Calculated properties

[optB86b-vdW] rutile SnO2 (P42/mnm), +1.5% biaxial strain in the (001) plane: directional harmonic mean hole mass ⟨1/mh*⟩⁻¹ = 1.464 m_e, elastic strain energy = 4.398 meV/atom, average in-plane stress (tensile positive) = 4.030 GPa
[GLLB-SC] magnesium selenide (MgSe) (#36): directional harmonic mean hole mass ⟨1/mh*⟩⁻¹ = 0.614 m_e
[DFT-LDA] Zr2N2S (#164), +2% equibiaxial strain in (0001), other strain components zero: directional harmonic mean hole mass ⟨1/mh*⟩⁻¹ = 0.430 m_e
[DFT (PBE)] ordered Sc0.5In0.5N (#115): directional harmonic mean hole mass ⟨1/mh*⟩⁻¹ = 1.159 m_e
[DFT (PBE)] zirconium nickel tin half-Heusler: directional harmonic mean hole mass ⟨1/mh*⟩⁻¹ = 0.639 m_e
[AM05] matlockite-type BaFCl: directional harmonic mean hole mass ⟨1/mh*⟩⁻¹ = 1.476 m_e
[DFT (PBE)] zinc-blende boron arsenide, (001)-plane biaxial strain: +2%: directional harmonic mean hole mass ⟨1/mh*⟩⁻¹ = 0.218 m_e, elastic strain energy = 9.445 meV/atom, average in-plane stress (tensile positive) = 5.590 GPa
[DFT (PBEsol)] YScIn2N4 (#166): directional harmonic mean hole mass ⟨1/mh*⟩⁻¹ = 0.609 m_e, GH = 96.67 GPa, Young's modulus (Voigt–Reuss–Hill average) = 246.7 GPa, single-crystal elastic constant C11 = 352.1 GPa, single-crystal elastic constant C12 = 113.9 GPa
[DFT (PBEsol)] BeZnS2 (#115), +1% [100] uniaxial strain: directional harmonic mean hole mass ⟨1/mh*⟩⁻¹ = 0.432 m_e, GH = 46.43 GPa, Young's modulus (Voigt–Reuss–Hill average) = 118.2 GPa, elastic strain energy = 0.493 meV/atom, uniaxial tensile stress (negative in compression) = 1.190 GPa
[DFT (PBEsol)] La2Se2S (#164) (remark: doubtful: it relaxed to a cell whose proportions differ from the given one's by over 8%): directional harmonic mean hole mass ⟨1/mh*⟩⁻¹ = 0.585 m_e, GH = 11.99 GPa, Young's modulus (Voigt–Reuss–Hill average) = 33.65 GPa, single-crystal elastic constant C11 = 85.77 GPa, single-crystal elastic constant C12 = 63.39 GPa
[DFT (PBEsol)] cubic SrF2 (Fm-3m): directional harmonic mean hole mass ⟨1/mh*⟩⁻¹ = 2.139 m_e
[GLLB-SC] ordered In0.5Al0.5P (#115), (100)-plane biaxial strain: +2.4%: directional harmonic mean hole mass ⟨1/mh*⟩⁻¹ = 0.297 m_e
[DFT (PBEsol)] mercury(II) fluoride (HgF2) (#225), at 1.5 GPa: directional harmonic mean hole mass ⟨1/mh*⟩⁻¹ = 2.393 m_e
[r2SCAN meta-GGA] zinc-blende gallium(III) phosphide, (001)-plane biaxial strain: -2.25%: directional harmonic mean hole mass ⟨1/mh*⟩⁻¹ = 0.229 m_e, elastic strain energy = 10.22 meV/atom, average in-plane stress (tensile positive) = -3.636 GPa [experimental value: unstrained GaP (F-43m): hole mass = 0.67 m_e (300 K)]
[r2SCAN meta-GGA] HfSiC2 (P3m1): directional harmonic mean hole mass ⟨1/mh*⟩⁻¹ = 1.054 m_e
[GFN1-xTB (tight binding)] SiC (P3m1), at 5 GPa: directional harmonic mean hole mass ⟨1/mh*⟩⁻¹ = 0.931 m_e [experimental value: SiC (6H, P63mc): hole mass = 1 m_e (p-type, Hall measurements)]
[r2SCAN+rVV10] ordered Sc0.25Ga0.5Al0.25N (#65) (remark: doubtful): directional harmonic mean hole mass ⟨1/mh*⟩⁻¹ = 0.653 m_e
[PBEsol+D3(BJ)] GaAl2PAs2 (#156): directional harmonic mean hole mass ⟨1/mh*⟩⁻¹ = 0.199 m_e
[DFT (PBEsol)] LaNbS4 (#15) (remark: doubtful): directional harmonic mean hole mass ⟨1/mh*⟩⁻¹ = 0.393 m_e
[DFT (PBEsol)] AlBPSb (#156): directional harmonic mean hole mass ⟨1/mh*⟩⁻¹ = 0.275 m_e, GH = 57.92 GPa, Young's modulus (Voigt–Reuss–Hill average) = 143.4 GPa, single-crystal elastic constant C11 = 181.0 GPa, single-crystal elastic constant C12 = 49.79 GPa
[DFT-LDA] lithium carbodiimide (Li2CN2) (#139): directional harmonic mean hole mass ⟨1/mh*⟩⁻¹ = 1.046 m_e
[DFT (PBE)] RbKTe (#216) (remark: doubtful): directional harmonic mean hole mass ⟨1/mh*⟩⁻¹ = 2.540 m_e
[GLLB-SC] MgCdSe2 (R-3m), on the lattice of MgZnSe2 (remark: doubtful): directional harmonic mean hole mass ⟨1/mh*⟩⁻¹ = 0.643 m_e
[DFT (PBEsol)] barium antimonate (BaSb2O6) (#162) (remark: doubtful): directional harmonic mean hole mass ⟨1/mh*⟩⁻¹ = 2.358 m_e
[DFT (PBEsol)] YGaN2 (P-4m2), -0.75% biaxial strain in the (110) plane: directional harmonic mean hole mass ⟨1/mh*⟩⁻¹ = 1.370 m_e, GH = 32.32 GPa, Young's modulus (Voigt–Reuss–Hill average) = 90.03 GPa, elastic strain energy = 0.618 meV/atom, average in-plane stress (tensile positive) = -0.897 GPa
[DFT (PBEsol)] ordered Ga0.5Al0.5N (#160): directional harmonic mean hole mass ⟨1/mh*⟩⁻¹ = 0.503 m_e, GH = 111.5 GPa, Young's modulus (Voigt–Reuss–Hill average) = 281.0 GPa, single-crystal elastic constant C11 = 381.4 GPa, single-crystal elastic constant C12 = 119.1 GPa
[DFT (PBEsol)] CaZnC2O6 (#148): directional harmonic mean hole mass ⟨1/mh*⟩⁻¹ = 2.180 m_e, GH = 40.35 GPa, Young's modulus (Voigt–Reuss–Hill average) = 107.0 GPa, single-crystal elastic constant C11 = 198.3 GPa, single-crystal elastic constant C12 = 90.54 GPa
[rev-vdW-DF2] rock-salt barium sulphide: directional harmonic mean hole mass ⟨1/mh*⟩⁻¹ = 0.581 m_e
[MS2] NaTlO2 (#166), at 1.5 GPa: directional harmonic mean hole mass ⟨1/mh*⟩⁻¹ = 1.088 m_e
[LAK] AlBNAs (R3m): directional harmonic mean hole mass ⟨1/mh*⟩⁻¹ = 0.303 m_e
[DFT-LDA] hexagonal Na3Sb (P63/mmc), -1% biaxial strain in the (0001) plane: directional harmonic mean hole mass ⟨1/mh*⟩⁻¹ = 0.207 m_e, elastic strain energy = 1.200 meV/atom, average in-plane stress (tensile positive) = -0.666 GPa
[WC] beta-cristobalite silicon dioxide (#122), -2% [001] uniaxial strain: directional harmonic mean hole mass ⟨1/mh*⟩⁻¹ = 3.134 m_e